Computed values

We ran transition-state theory on optB88-vdW//r2SCAN+rVV10 on Mo(CO)6 adsorbed on a full inhibitor layer of HCOOH (bound by HCOOH → CHO2* + ½ H2; 5.6 per nm²), less one molecule per cell, on bare TiN(100) (1.78 nm² cell) (remark: not checked against measurements; its electronic state is in doubt; with estimated vibrations) and found that its activation energy of non-dissociative desorption at 250 °C (Arrhenius) is 0.98 eV, its log10 of the rate constant for non-dissociative desorption in s⁻¹ at 150 °C is 7.2, its log10 of the rate constant for non-dissociative desorption in s⁻¹ at 250 °C is 9.4 and its log10 of the rate constant for non-dissociative desorption in s⁻¹ at 350 °C is 10.9. We ran r2SCAN+rVV10 on an inhibitor layer of (tert-butyl)(dimethylamino)dimethylsilane (bound by SiMe2(tBu)(NMe2) → SiC8H20N* + ½ H2) on clean W(110) surface (1.48 nm² cell, 0.7 molecules per nm²) (remark: its electronic state is in doubt) and found that its vdW surface coverage fraction is 0.33, its diameter of the largest pinhole in the layer is 7.2 Å and its mean z_top of the molecules above the surface is 6.8 Å. We ran optB88-vdW//r2SCAN+rVV10 on (2,4-dimethylpentadienyl)(ethylcyclopentadienyl)ruthenium adsorbed on a full inhibitor layer of acetylacetone (enol) (bound by Hacac → C5H7O2* + ½ H2; 2.7 per nm²) on clean Cu(111) surface (1.48 nm² cell) (remark: not checked against measurements) and found that its molecular E_ads, negative for exothermic adsorption is -0.81 eV. We ran transition-state theory on rev-vdW-DF2//r2SCAN+rVV10 on the reaction InCp → In* + C5H5* (InCp = (cyclopentadienyl)indium) at a full inhibitor layer of (dimethylamino)trimethylsilane (bound by SiMe3(NMe2) → SiC5H14N* + ½ H2; 2.0 per nm²), less one molecule per cell, on bare Mo(110) (1.54 nm² cell, gas at 10 Pa) (remark: not checked against measurements; with estimated vibrations) and found that its Ea(from adsorbed state, 250 °C) in the Arrhenius rate law is 0.28 eV, its log10(k/s⁻¹) from the adsorbed state at 250 °C is 10.5, its log kb (base 10, backward reaction, s⁻¹) at 250 °C is 5.4 and its log10 of the reactive uptake coefficient at 250 °C is 0.0. When the reaction Ta(NtBu)(NMe2)3 → Ta(NtBu)(NMe2)2* + NMe2* (Ta(NtBu)(NMe2)3 = (tert-butylimido)tris(dimethylamido)tantalum) at a full inhibitor layer of (dimethylamino)trimethylsilane (bound by SiMe3(NMe2) → SiC5H14N* + ½ H2; 1.9 per nm²) on bare Ru(0001) (1.57 nm² cell) is calculated with r2SCAN+rVV10 (remark: not checked against measurements; from a constrained structure, not a true saddle; the inhibitors move aside, over an unknown barrier), the Ea from the adsorbed state is 2.36 eV. We ran transition-state theory on ωB97M-V//r2SCAN+rVV10 on the reaction O-H* + HfCp(NMe2)3 → O-Hf(C5H5)(NMe2)2* + HNMe2 (HfCp(NMe2)3 = (cyclopentadienyl)tris(dimethylamido)hafnium) at a full inhibitor layer of 1,2,4-triazole (bound by triazole + OH* → C2H2N3* + H2O; 4.2 per nm²) on amorphous HfO2 surface bearing 6.7 OH groups per nm² (1.19 nm² cell, gas at 10 Pa) (remark: not checked against measurements; a surface atom is drawn up, over an unknown barrier; from a constrained structure, not a true saddle; one patch of a glass that a learned potential made; with estimated vibrations) and found that its log10 of the site-normalised net rate (s⁻¹) at 150 °C, parallel reactions not considered is -25.3, its log10 of the site-normalised net rate (s⁻¹) at 250 °C, parallel reactions not considered is -21.9 and its log10 of the site-normalised net rate (s⁻¹) at 350 °C, parallel reactions not considered is -19.5. We ran transition-state theory on optB88-vdW//r2SCAN+rVV10 on the reaction aniline → NHPh* + H* (by N-H scission) on bare CoSi2(111), ending in a Si-Co-Si trilayer (1.10 nm² cell, gas at 10 Pa) (remark: r2SCAN+rVV10 missed its lab check on sticking probabilities; with estimated vibrations) and found that its Ea(from adsorbed state, 250 °C) in the Arrhenius rate law is 0.76 eV, its log10(k/s⁻¹) from the adsorbed state at 250 °C is 5.9, its log kb (base 10, backward reaction, s⁻¹) at 250 °C is 2.0 and its log10 of the reactive uptake coefficient at 250 °C is -2.8. We ran optB88-vdW//r2SCAN+rVV10 on the reaction O-H* + Ru(EtCp)2 → O-Ru(EtCp)* + EtCpH (Ru(EtCp)2 = bis(ethylcyclopentadienyl)ruthenium) at a full inhibitor layer of (dimethylamino)trimethylsilane (bound by SiMe3(NMe2) + H* → SiC3H9* + C2H7N; 3.3 per nm²), less one molecule per cell, on Si0.5Ge0.5(100) with Si-OH and Ge-H on every dimer, zigzagging between the two sides of the row (1.22 nm² cell) (remark: not checked against measurements; one random arrangement of the alloy) and found that its transition-state energy relative to the separated reactants is 0.97 eV, its Ea from the adsorbed state is 2.20 eV, its transition-state energy difference between the inhibited and uninhibited surfaces (inhibited − uninhibited, each at its best site) is 0.24 eV, its ΔE, separated reactants → adsorbed products is 0.82 eV and its reaction energy including product desorption, relative to the separated reactants is 1.58 eV. We ran r2SCAN+rVV10 on Ge2H6 adsorbed on H–Si(110) (every top-layer Si singly H-terminated) (1.25 nm² cell) and found that its μ_cell(after adsorption) − μ_cell(before adsorption), positive for the positive end outward is 0.00 e Å, its ZPE correction to the adsorption energy is 0.01 eV and its entropy of adsorption in the harmonic approximation at 250 °C and 1 bar is -139 J/(mol K). When the reaction MoCl5 → MoCl4* + Cl* at a full inhibitor layer of butanethiol (bound by BuSH → C4H9S* + ½ H2; 6.1 per nm²) on bare Co(0001) (1.47 nm² cell) is calculated with r2SCAN+rVV10 (remark: not checked against measurements; a surface atom is drawn up, over an unknown barrier; from a constrained structure, not a true saddle; the adsorbed precursor is ionized, so this holds only at about one per cell), the Ea from the adsorbed state is 2.53 eV. We ran transition-state theory on r2SCAN+rVV10 on the reaction C4H12NOSi* + H* → C4H13NOSi at a full inhibitor layer of bis(dimethylamino)dimethylsilane (bound by SiMe2(NMe2)2 + H* → SiC4H12N* + C2H7N; 1.9 per nm²) on disordered RuO2 layer on Ru(0001), with 3.8 OH per nm² (a model of ruthenium's native oxide) (1.57 nm² cell) (remark: this method missed its lab check on layers' densities and losses; one patch of a glass that a learned potential made) and found that its activation energy of the forward reaction from the local Arrhenius slope at 250 °C is 0.26 eV, its forward log10 A (A in s⁻¹, 250 °C) is 11.5, its 250 °C rate constant in the forward direction, as log10(k/s⁻¹) is 9.0, its log kb (base 10, backward reaction, s⁻¹) at 250 °C is 12.6, its Arrhenius activation energy for desorption of the gaseous product at 250 °C is 1.90 eV and its log10 A (s⁻¹) for desorption of the gaseous product at 250 °C is 21.4. When the reaction RuCp2 → Ru(C5H5)* + C5H5* (opening one of the surface's Si-O bonds; RuCp2 = bis(cyclopentadienyl)ruthenium) on Cl-covered α-cristobalite SiO2(101) (Cl coverage 4.9 nm⁻²) (1.63 nm² cell, gas at 10 Pa) is calculated with transition-state theory on HSE06-D3(BJ)//r2SCAN+rVV10 (remark: r2SCAN+rVV10 missed its lab check on sticking probabilities; other bonds change too; the product can fall back, so it assumes a further step that takes 1 s; with estimated vibrations), the log10 of the site-normalised net rate (s⁻¹) at 150 °C, parallel reactions not considered is -75.5, the log10 of the site-normalised net rate (s⁻¹) at 250 °C, parallel reactions not considered is -63.4, the log10 of the site-normalised net rate (s⁻¹) at 350 °C, parallel reactions not considered is -55.2 and the log10 of the site-normalised net rate (s⁻¹) at 450 °C, parallel reactions not considered is -49.3.